DFT results

Formula  System  Functional  Remark  Arrhenius activation energy referenced to the adsorbed state at 400 °C [eV]  Base-10 logarithm of the unimolecular rate constant from the adsorbed state in s⁻¹ at 400 °C  log10 of the reverse rate constant in s⁻¹ at 400 °C  log10(r_fwd / s⁻¹) per site at 400 °C, reverse reaction neglected
amorphous SiO2 with 4.1 OH/nm²  reaction O-[C3H9Si]* + MoOCl4 → O-MoCl4(O[C3H9Si])* at a full inhibitor layer of (dimethylamino)trimethylsilane (bound by SiMe3(NMe2) + H* → SiC3H9* + C2H7N; 2.8 per nm²), 1.45 nm² supercell, gas pressure 10 Pa  transition-state theory on optB88-vdW//r²SCAN+rVV10  not checked against measurements; one patch of a glass that a learned potential made; the slab has a lower form; with estimated vibrations  1.83  -2.0  2.2  -10.5